r2SCAN+SOC gives a neutral Ti vacancy in Ba2Ti2O5 in P4/mmm (36-atom cell, from the pure elements) an E_form of 3.02 eV. r²SCAN gives a neutral Pd-on-Mg antisite (14-fold site) in Mg3Pd4Al in I4/mmm (32-atom cell, from the pure elements) an E_form of 0.73 eV. PBEsol predicts that a neutral Y vacancy in YIn3Te4 in R-3m (32-atom cell, from the pure elements) has an E_form of 3.39 eV. vdW-DF3-opt2 gives neutral interstitial B in cubic Ga12Mg in Im-3, cubic (in the magnesium-rich limit, using a cell of 52 atoms) (remark: doubtful: it includes the strain energy of another functional's geometry) an E_form of 1.94 eV. SevenNet-l3i5+D3(BJ) (machine-learned potential) gives a neutral Pb monovacancy in trigonal I2La2Pb in P-3m1, trigonal (35-atom cell, chemical potentials of the pure elements) an E_form of 2.19 eV. WC gives a neutral Ga monovacancy (10-fold site) in triclinic CaGa11Pd in P-1, triclinic (26-atom cell, chemical potentials of the pure elements) (remark: doubtful: it includes the strain energy of another functional's geometry) an E_form of 0.03 eV. BLYP predicts that a neutral Ga vacancy in BaGa2B2O7 in Cmcm (24-atom cell, from the pure elements) (remark: doubtful: it includes the strain energy of another functional's geometry) has an E_form of 8.97 eV. MACE-MPA-0 (machine-learned potential) predicts that a neutral Se monovacancy (site 1 of 3) in a sheet of Se3V2 (in the vanadium-rich limit, using a cell of 30 atoms) has an E_form of 1.37 eV. MS0 gives a neutral Ca interstitial in tetragonal CaN2Sn in I-42d, tetragonal (32-atom cell, chemical potentials of the pure elements) (remark: doubtful: it includes the strain energy of another functional's geometry) an E_form of 2.51 eV. rVV10 gives a neutral Cr monovacancy in trigonal CrSe4Te2W2 in P3m1, trigonal (36-atom cell, chemical potentials of the pure elements) (remark: doubtful) an E_form of 0.71 eV. MS-PBEl gives neutral Cu on the Ni site in hexagonal Cu7Ni2 in P-62m, hexagonal (in the nickel-rich limit, using a cell of 27 atoms) (remark: doubtful: it includes the strain energy of another functional's geometry) an E_form of -0.30 eV. PBEsol gives a neutral Se-on-Ge antisite (site 1 of 4) in SnGe4Se3Te2 in P1 (30-atom cell, from the pure elements) an E_form of 1.23 eV. r2SCAN+D3(BJ) predicts that neutral Zn on the Cd site in tetragonal CdSSe2Zn2 in I-4m2, tetragonal (30-atom cell, chemical potentials of the pure elements) (remark: doubtful: it includes the strain energy of another functional's geometry) has an E_form of -0.14 eV. r²SCAN gives a neutral Co vacancy in RuRh2Co in P4/mmm (32-atom cell, from the pure elements) an E_form of 1.66 eV. r²SCAN gives a neutral Bi interstitial in rhombohedral BiCa2Sb in R3m, rhombohedral (32-atom cell, chemical potentials of the pure elements) an E_form of 0.93 eV. PBEsol gives neutral Si on the Ge site in orthorhombic Ge2SiTi5 in Fmmm, orthorhombic (32-atom cell, chemical potentials of the pure elements) an E_form of -0.28 eV. LDA gives a neutral Cl monovacancy (site 1 of 3) in orthorhombic cesium tetrachloroaluminate (CsAlCl4) in Pnma, orthorhombic (24-atom cell, chemical potentials of the pure elements) (remark: doubtful: it includes the strain energy of another functional's geometry) an E_form of 4.16 eV. r²SCAN gives neutral interstitial N in hexagonal Ir3Ti5 in P6_3/mcm, hexagonal (32-atom cell, chemical potentials of the pure elements) an E_form of -3.65 eV. PBEsol gives neutral interstitial O in cubic Ir7V in Fm-3m, cubic (in the iridium-rich limit, using a cell of 32 atoms) (remark: doubtful) an E_form of 0.86 eV. r2SCAN+D3(BJ) gives a neutral I monovacancy in hexagonal Ca2IN in P6_3/mmc, hexagonal (32-atom cell, chemical potentials of the pure elements) an E_form of 3.78 eV. HSE06 predicts that a neutral Si monovacancy (8-fold site) in monoclinic PtSi2Zr in P2_1/m, monoclinic (32-atom cell, chemical potentials of the pure elements) (remark: doubtful: it includes the strain energy of another functional's geometry) has an E_form of 1.84 eV. LDA predicts that a neutral Te monovacancy in monoclinic S3TeZr2 in C2/m, monoclinic (36-atom cell, chemical potentials of the pure elements) (remark: doubtful: it includes the strain energy of another functional's geometry) has an E_form of 2.20 eV. r2SCAN+D3(BJ)-ATM gives a neutral S interstitial in triclinic Ag2S3SeSnSr in P1, triclinic (32-atom cell, chemical potentials of the pure elements) an E_form of 0.90 eV. r2SCAN+rVV10 gives a neutral O monovacancy (next to 2 Zn) in orthorhombic O3Sr2Zn in Immm, orthorhombic (30-atom cell, chemical potentials of the pure elements) (remark: doubtful: it includes the strain energy of another functional's geometry) an E_form of 4.79 eV.